First-principles data

Within HSE06-D3(BJ)//r2SCAN+rVV10, the reaction SiH2Cl2(g) → SiHCl2* + H* (dissociative adsorption) at the two atoms of one dimer (bare Ge and bare Ge) on 2×1-reconstructed Ge(001), otherwise H-terminated (2.56 nm² surface cell) (remark: not checked against measurements) is found to have an adsorption energy before reaction (negative if bound) of -0.58 eV and an overall reaction energy, from the separated reactants to the product of -1.95 eV. Within DD-PBE0 on HSE06 geometries, Si substituting for Al adjacent to an Al vacancy in α-Al₂O₃ (charge -1, spin 1/2, about C1 symmetry, nucleus: Al with 6 O at 1.83 to 1.97 Å, 1.87 Å from the atom with the most spin) (remark: the isotropic part lacks core polarization) is found to have an a_iso(²⁷Al) of -24.3 MHz and a b(²⁷Al) = (A_∥ − A_iso)/2 of 1.31 MHz. Within r2SCAN, a Zn atom (bonded to 5 O; 2.30 Å from the defect) at interstitial H (charge +1; as a hydroxyl; nearest metals Zn at 2.3 Å, In at 2.6 Å, In at 2.7 Å, In at 2.8 Å and In at 2.9 Å) in amorphous mixed oxide of indium, gallium and zinc in the atomic proportions 5:1:3 (remark: not checked against measurements; a learned potential made the glass; without the cell's charged background, about 0.2 eV higher per unit of positive charge; with the core hole its sign may differ) is found to have an initial-state Zn 1s core-level binding energy shift relative to the Zn average in the defect-free film of -0.23 eV and an initial-state Zn 1s core-level binding energy shift relative to the same atom in the defect-free structure of 0.19 eV. Within RPBE, Ga diffusion along the Σ9 (221)[1-10] symmetric tilt grain boundary in fcc Au (remark: the same calculation in r2SCAN missed its lab check) is found to have a sum of migration energy along [1-10] and any defect formation energy of 0.49 eV, a sum of migration energy along [11-4] and any defect formation energy of 0.57 eV, a change in diffusion activation energy from bulk to boundary (direction of lowest activation energy) of -0.05 eV and a lowest grain-boundary diffusion activation energy relative to bulk, including the segregation energy of -0.28 eV.